Within HISS, TiNb$_{15}$ in Pm$\bar{3}$m, no. 221 is found to have a computed band gap of 0.00 eV.
ZrSnSe2S2 in P-4 was studied in SevenNet-0 (machine-learned potential), where its volume equals 33.0 Å³ per atom.
La$_3$TiAl$_2$O$_9$ in P$\bar{3}$m1, no. 164 (12 GPa) was studied in EV93, where its density of states within about 0.4 eV of the Fermi level equals 0.308 states/eV per atom, its spin polarisation near the Fermi level equals 62.18 % and its largest spin moment on one atom equals 0.656 μB.
YMnFeSi$_2$ in F222, no. 22 was studied in DFT (PBEsol), where its volume equals 14.8 Å³ per atom.
Cs5KSb2 in P-6m2 was studied in DFT (r2SCAN) (remark: doubtful), where its hole mass (harmonic mean over directions) equals 1.574 m_e.
CO2-III in Cmce (at 2 GPa) was studied in HSE06+D3, where its computed band gap equals 8.49 eV.
Within DFT (r2SCAN), V$_2$CrRh$_5$ in Amm2, no. 38 (Amm2-ordered, unlike-pair fraction 100%) (remark: not the ground state) is found to have a computed band gap of 0.00 eV.
Within PET-OMat-S (machine-learned potential), Pd$_2$Ag in I4/mmm, no. 139 is found to have a volume of 16.1 Å³ per atom.